r²SCAN predicts that monoclinic Hf3CoGe3 (#12) has a bulk modulus of 154 GPa.
r²SCAN+U gives monoclinic bismuth iron molybdate a bulk modulus of 82 GPa.
r²SCAN gives trigonal Hf6ON2 (#162) a bulk modulus of 189 GPa.
r²SCAN gives tetragonal Ca2FeO3Br (#129) a bulk modulus of 42 GPa.
r²SCAN gives orthorhombic PtSnS (#29) a bulk modulus of 126 GPa.
r²SCAN+rVV10 predicts that chalcopyrite cadmium silicon arsenide has a bulk modulus of 71 GPa.
r²SCAN predicts that monoclinic SrZnAs2O7 (#14) has a bulk modulus of 62 GPa.
r²SCAN gives orthorhombic Gd2GaSbO7 (#74) a bulk modulus of 188 GPa.
r²SCAN predicts that rutile iridium oxide has a bulk modulus of 299 GPa.
GGA-PBEsol gives trigonal Hf2TaMn3 (#164) a bulk modulus of 203 GPa.
r²SCAN+rVV10 predicts that monoclinic K2ThS3 (#12) has a bulk modulus of 38 GPa.
r²SCAN gives tetragonal ScZr4N5 (#87) a bulk modulus of 255 GPa.